Sc2PdAl6 (space group P-3m1) / optB88-vdW / average DOS within approximately ±0.2 eV of the Fermi level 0.496 states/eV per atom
Hf2TaNbGe2 (space group P-4m2) / revTPSS / average DOS within approximately ±0.2 eV of the Fermi level 0.361 states/eV per atom
PdNb2S4Se2 (space group C2/m), -0.5% uniaxial deformation along [010] / OFR2 / average DOS within approximately ±0.2 eV of the Fermi level 0.167 states/eV per atom
fcc calcium metal (space group Fm-3m), -1.5% uniaxial deformation along [111] / HSEsol / average DOS within approximately ±0.2 eV of the Fermi level 0.954 states/eV per atom / average electron speed at the Fermi level 5.520 10⁵ m/s
cubic tantalum(IV) carbide, +1.6% (110) biaxial strain / HSE03+SOC / average DOS within approximately ±0.2 eV of the Fermi level 0.269 states/eV per atom / average electron speed at the Fermi level 11.12 10⁵ m/s / average in-plane normal stress (+ tensile, − compressive) 10.92 GPa
TaMo7 (space group I4/mmm) / r²SCAN / average DOS within approximately ±0.2 eV of the Fermi level 0.502 states/eV per atom
Mn3Mo (space group Immm), -1.6% (001) biaxial strain / PBEsol+SOC / average DOS within approximately ±0.2 eV of the Fermi level 1.432 states/eV per atom / maximum atom-resolved spin moment 1.482 μ_B / highest atom-resolved orbital moment mL in absolute value 0.007 μ_B
Au3Cu5 (space group Cmmm), at 3 GPa / r2SCAN+SOC / average DOS within approximately ±0.2 eV of the Fermi level 0.281 states/eV per atom
FePdPt2 (space group P4/mmm), -1.5% uniaxial deformation along [110] / LDA+SOC / average DOS within approximately ±0.2 eV of the Fermi level 1.210 states/eV per atom / maximum atom-resolved spin moment 3.061 μ_B / highest atom-resolved orbital moment mL in absolute value 0.089 μ_B
SrRhGa (space group P4/nmm) / r2SCAN+SOC / average DOS within approximately ±0.2 eV of the Fermi level 0.233 states/eV per atom
TaMoC2 (space group R3m) / r²SCAN / average DOS within approximately ±0.2 eV of the Fermi level 0.379 states/eV per atom / average electron speed at the Fermi level 5.080 10⁵ m/s / directionally averaged bare plasma frequency 5.046 eV / ωp (basal plane) 4.539 eV / c-axis unscreened plasma energy 5.931 eV / direction-averaged ρλ 10.57 10⁻¹⁶ Ω m²
SnGeSi (space group C2/m), -2.4% (100) biaxial strain / PBEsol / average DOS within approximately ±0.2 eV of the Fermi level 0.059 states/eV per atom / strain energy per atom 12.71 meV/atom / average in-plane normal stress (+ tensile, − compressive) -3.360 GPa